Calculated properties

EV93 run on RbKS5 (Cm) finished: conduction-band effective mass = 1.01 m_0
WC run on Na2Mg2PSb (P4mm) finished: conduction-band effective mass = 0.21 m_0
r²SCAN+D4 run on Si2SeS3 (P-3m1) finished: conduction-band effective mass = 0.39 m_0
DFT (PBEsol) run on Cd3Zn2SeSTe3 (Cm) finished: conduction-band effective mass = 0.07 m_0
r2SCAN meta-GGA run on Pb3Zn2S5 (C2/m) finished: conduction-band effective mass = 0.23 m_0
r²SCAN+D3(BJ) run on GaAl4N5 (I-4) (remark: doubtful) finished: conduction-band effective mass = 0.38 m_0
rSCAN run on KMgTlF4 (I4mm) finished: conduction-band effective mass = 0.60 m_0
DFT-LDA run on InAl3P2Sb2 (P-4m2) finished: conduction-band effective mass = 0.30 m_0
rVV10 run on Cu2ThBr6 (P-31m) finished: conduction-band effective mass = 0.34 m_0
r²SCAN+SOC run on Na2AcYS4 (P2/m) (remark: doubtful) finished: conduction-band effective mass = 0.58 m_0
TASK run on lithium metagermanate (Li2GeO3) (Cc) finished: conduction-band effective mass = 0.64 m_0
LAK run on SrBO3 (P1) finished: conduction-band effective mass = 0.80 m_0
AM05 run on NiZnSn2O6 (R3) finished: conduction-band effective mass = 0.23 m_0
optB88-vdW run on Pb5STe4 (C2/m) (remark: doubtful) finished: conduction-band effective mass = 0.13 m_0
r²SCAN+D3(BJ) run on AsSeCl (P3m1) finished: conduction-band effective mass = 0.30 m_0
MS-B86bl run on LiNa3I4 (I-42m) finished: conduction-band effective mass = 0.38 m_0
DFT (PBEsol) run on LaBiO2S (P21/m) finished: conduction-band effective mass = 0.85 m_0
SG4 run on KGeH3 (P21/m) finished: conduction-band effective mass = 0.79 m_0
DFT (PBEsol) run on Li2HgSiSe4 (I-42m) finished: conduction-band effective mass = 0.16 m_0
vdW-DF3-opt2 run on Cs2LiRhCl6 (P-3m1) (remark: doubtful) finished: conduction-band effective mass = 1.79 m_0
r2SCAN meta-GGA run on LiLuS2 (R-3m) finished: conduction-band effective mass = 0.44 m_0
r²SCAN+D3(BJ)-ATM run on Sr4Au2AsP (P2/m) (remark: doubtful) finished: conduction-band effective mass = 0.25 m_0
DFT (PBEsol) run on CsK2OCl (P4/mbm) finished: conduction-band effective mass = 0.38 m_0
HLE16 run on BaSr2S3 (Immm) finished: conduction-band effective mass = 0.72 m_0